First-principles data

vdW-DF2 run on NH/Ir(111), clean surface, coverage 0.98 × 10¹⁴ cm⁻², molecular state finished: shortest N-Ir bond length between adsorbate and surface = 2.06 Å
PBEsol + transition-state theory with r2SCAN vibrations run on Al4Ca (space group I4/mmm), Ca on Al's site paired with one Al vacancy (remark: the same calculation in r2SCAN missed its lab check on diffusion in compounds) finished: base-10 logarithm of the point-defect diffusivity (cm²/s) at 300 °C for migration within the basal plane = -14.1
DD-r2SCAN run on IGZO (space group #10), Va(O)–Va(Zn) pair, cation-ordered structure, O site coordinated by 2 Ga + 2 Zn, average distance 1.99 Å, total magnetic moment 0 μB for q = +2 and 1 μB for q = +1, metastable configuration for q = +1 (remark: one charge is never the lowest (negative U); such values missed their lab check) finished: vertical absorption energy for exciting an electron from the defect at charge +1 to the conduction band = 2.06 eV, vertical emission energy for radiative hole capture at charge state +1 = 2.03 eV
rev-vdW-DF2 run on Al(C2H5)3Br* dissociation to Al(C2H5)3* + Br* on the Al3Sc(111) surface exposing both Al and Sc (remark: this method puts whole depositions too far uphill) finished: ΔE_rxn (species adsorbed separately) = -0.46 eV
r2SCAN+rVV10 run on clean (10-10) surface of AlN, surface Al atom (bonded to 3 N, and to O of the adsorbate; 0.1 Å above the adsorbate-free surface's top heavy atom) beside intact adsorbed CO2, coverage 1.08 × 10¹⁴ cm⁻² finished: distance from Al to its nearest bonded N neighbour = 1.81 Å, maximum bond distance r_max(Al–N) = 1.90 Å, distance from surface Al to the bonded O atom of the adsorbate = 2.04 Å
ωB97M-V/SMD//B3LYP-D4 run on second transition state in the aqueous cleavage of the Si-F bond of Si(OSiH3)3-F (a cluster model of fluorinated SiO2) by water (helped by HF), 3 further explicit waters, etchant at 1 mol/L, associative path; at this point: Si-F breaks finished: Wiberg bond index of the Si–F bond to the leaving group = 0.26, IAO partial charge of the central Si = 1.90 e, intrinsic atomic orbital (IAO) charge of the departing fluorine = -0.59 e
r2SCAN+rVV10 on rev-vdW-DF2 geometries run on bare monoclinic WO3(001), ordered monolayer of the amine C10H6F17N (R-NH2 → RNH2*, R = 1H,1H,2H,2H-perfluorodecyl) (remark: this kind of calculation missed its lab check) finished: energetically most favourable coverage on a per-molecule basis, of 1.84 and 3.69 = 1.84 molecules/nm²
r2SCAN+rVV10 run on single-layer NbOBr2 with the NbOI2-type structure, at +4% strain along the metal-oxygen chain axis with the other axis held, uniform polarization reversal at fixed lattice, s is the path length over all atoms (remark: not checked against measurements) finished: energy relative to the start at s = 0.11 Å = 18.4 meV per 8-atom cell, energy relative to the start at s = 0.18 Å = 95.5 meV per 8-atom cell, energy relative to the start at s = 0.27 Å = 178.30 meV per 8-atom cell, energy relative to the start at s = 0.41 Å = 52.7 meV per 8-atom cell, energy relative to the start at s = 0.51 Å = 25.5 meV per 8-atom cell
DFT-r2SCAN run on amorphous oxide with a metal composition of In:Ga:Zn = 1:3:2, O atom (bonded to 1 In and 2 Ga; 3.95 Å from the defect) at interstitial H (charge +1; as a hydroxyl; nearest metals Ga at 2.5 Å, Ga at 2.6 Å, In at 2.9 Å, In at 3.3 Å and Zn at 3.5 Å) (remark: not checked against measurements; a learned potential made the glass; without the cell's charged background, about 0.2 eV higher per unit of positive charge; with the core hole its sign may differ) finished: initial-state O 1s core-level shift (CLS) from the mean O binding energy in the defect-free film = -0.11 eV, O 1s BE shift (initial state only, same atom, defective minus pristine) = 0.12 eV
ωB97M-V/SMD//B3LYP-D4 run on second transition state in the aqueous cleavage of the Si-O bond of Si(OH)2-O in the ring Si(OH)2O(Si(OH)2O)2 (a cluster model of strained SiO2) by F⁻, 3 further explicit waters, etchant at 1 mol/L, associative path; at this point: Si-O breaks finished: Wiberg bond index of the Si–O bond to the leaving group = 0.22, IAO partial charge of the central Si = 1.95 e, intrinsic atomic orbital (IAO) charge of the departing oxygen = -1.06 e
DFT-PBEsol run on La/Nb co-substituted ZrO2 (monoclinic, P21/c) with cation fractions of 3.12% and 3.12%, respectively, σ = 0, single SQS configuration, Zr30LaNbO64 (remark: not checked against measurements) finished: smallest pseudocubic lattice constant = 5.142 Å, intermediate axis length of the pseudocubic unit cell = 5.225 Å, pseudocubic long-axis length = 5.300 Å
LAK ΔSCF on r2SCAN geometries run on amorphous oxide of Ga and Zn in the atomic ratio 5:1, nearest metal to an H on metal at an O vacancy holding one H (charge -1; with two electrons trapped on metals) (remark: not checked against measurements; a learned potential made the glass; without the cell's charged background, about 0.2 eV higher per unit of positive charge; most sites are probably less stable than at charge +1) finished: mean Ga 2p core-level binding-energy shift over 4 Ga sites (relative to the Ga mean in the defect-free film) = -0.52 eV, lowest Ga 2p binding energy shift among 4 Ga sites with respect to the Ga average in the defect-free film = -0.77 eV, shift in Ga 2p core-electron binding energy (ΔCEBE) from the Ga average of the film without defects, maximum of 4 gallium sites = -0.31 eV